Computed values

RPBE//rev-vdW-DF2 gives the I-transfer step from adsorbed Al(CH3)3I to the Mo(110) surface, Al(CH3)3I* → Al(CH3)3* + I* (remark: an adsorbate has partly split; a pose with a barely broken bond is lower; further bonds break past the saddle) an energy barrier for the surface reaction from the adsorbed initial state of 0.10 eV. r²SCAN+rVV10//rev-vdW-DF2 predicts that SiCl2CH3(a) → SiClCH3(a) + Cl(a) on the Si-terminated (110) face of Mo3Si (remark: the same calculation in rev-vdW-DF2 missed its lab check) has an energy barrier for the surface reaction from the adsorbed initial state of 0.31 eV. r²SCAN+rVV10//rev-vdW-DF2 predicts that the SiH2F* → SiHF* + H* step on the Ni-terminated δ-Ni2Si(100) slab (axes b < a < c) (remark: the same calculation in rev-vdW-DF2 missed its lab check; the top lies below the separated reactants or products) has an energy barrier for the surface reaction from the adsorbed initial state of 0.38 eV. rev-vdW-DF2 gives the H-transfer step from adsorbed CH2OH to the Ir(111) surface, CH2OH* → HCHO* + H* (remark: this method missed its lab check) an energy barrier for the surface reaction from the adsorbed initial state of 0.70 eV. r²SCAN+rVV10//rev-vdW-DF2 gives the reaction cyclo[C(CH2CH2)CH(O)CHCHCHCH]* → cyclo[C(CH2CH)CH(O)CHCHCHCH]* + H* on Ru(10-11) (remark: the same calculation in rev-vdW-DF2 missed its lab check) an energy barrier for the surface reaction from the adsorbed initial state of 0.30 eV. optB88-vdW//rev-vdW-DF2 predicts that the step c-[CH(SiI2)CHCHCHCH](ad) → c-[CH(SiI)CHCHCHCH](ad) + I(ad) on the Si-terminated (011) facet of IrSi (b < a < c) (remark: the same calculation in rev-vdW-DF2 missed its lab check) has an energy barrier for the surface reaction from the adsorbed initial state of 0.11 eV. r²SCAN+rVV10//rev-vdW-DF2 gives the H-transfer step from adsorbed CH3C(O)CHCHCHCH to the Rh(111) surface, CH3C(O)CHCHCHCH* → CH2C(O)CHCHCHCH* + H* (remark: the same calculation in rev-vdW-DF2 missed its lab check; the slab's lower magnetic state isn't used) an energy barrier for the surface reaction from the adsorbed initial state of 0.45 eV. optB88-vdW//rev-vdW-DF2 predicts that the reaction H2* → 2 H* on Si-terminated CoSi2(111) precovered with 8.1 Cl per nm² (surface cell area 1.12 nm²) (remark: the same calculation in rev-vdW-DF2 missed its lab check on clean surfaces' barriers; the surface itself rearranges; DFT didn't follow the whole path) has an energy barrier for the surface reaction from the adsorbed initial state of 1.05 eV, an activation energy of the reverse reaction from the separately adsorbed products of 1.19 eV and an energy of the activated complex relative to the reactant in the gas phase of 0.99 eV.